Calculated properties

formula	symmetry	system	method	result
Co3Lu2Ru	P63/mmc	-	r²SCAN	shear modulus G 20 GPa; E-modulus 57 GPa
GeMgN2	I-42d	-	r²SCAN	cell volume per atom 11.7 Å³/atom
B2CLaRh2	I4/mmm	(114)-oriented surface	r²SCAN	surface energy 1.74 J m-2
Co4FeGa2V	P4/mmm	-	r²SCAN	maximum atomic magnetic moment μ_max 3.09 Bohr magnetons; μ_0M_s 0.00 T; absolute value of the spin polarization at EF 0.00 %; energy of the lowest non-ferromagnetic order relative to the ferromagnetic state -14 meV per magnetic atom